Calculated properties

Compound	System	Functional	Remark	Shortest interfacial Cl-In bond, adsorbate Cl to substrate In [Å]	Shortest interfacial Al-F bond, adsorbate Al to substrate F [Å]	Largest change in Al–Cl bond distance upon adsorption [Å]	Largest change in Al–C bond distance upon adsorption [Å]
AlMe2Cl adsorbed on fluorinated bixbyite In2O3(111), with 10.1 F per nm²	molecularly adsorbed at 0.56 per nm²	r2SCAN+rVV10	one of several forms of this termination; a bond of the surface opens	2.50	1.76	0.254	0.011